DFT results

At the rMS-RPBEl level, a (010)-oriented Mo$_6$TaTi$_2$ surface (space group C2/m) (6.6 Å thick film) (remark: doubtful: it includes the strain energy of another functional's geometry) shows a surface energy of 2.94 J/m2.
According to r2SCAN, S$_2$Sc$_3$Se$_3$SiY$_3$ (space group P1) has a density of states within about 0.4 eV of the Fermi level of 0.419 states/eV per atom.
According to mBEEF, Cu$_6$SeTe$_2$Y$_6$ (space group P$\bar{6}$2m) has a calculated band gap of 0.00 eV.
At the PBEsol level, Co$_3$Cu (space group Pmmn) shows a Poisson's ratio (Hill average) of 0.312, a longitudinal speed of sound in a polycrystal of 6.087 km/s, a transverse speed of sound in a polycrystal of 3.179 km/s and an elastic Debye temperature of 481.5 K.